* Hf3Zr(0001) (P63/mmc, #194): DFT (r2SCAN) vacuum work function 4.4 eV
* KBa4Sb3O (I4/mcm, #140): DFT (r2SCAN) average volume per atom 37 Å³/atom